Computed values

Al2InAs3 in Pmn21, no. 31
functional: HISS
calculated smallest valence-to-conduction band gap at the same k-point: 1.957 eV
hole effective mass (harmonic mean over directions): 0.346 m_0